Simulation summary

GGA-PBEsol run on Al2Mn [Fm-3m] finished: ΔEf = 0.1 eV/atom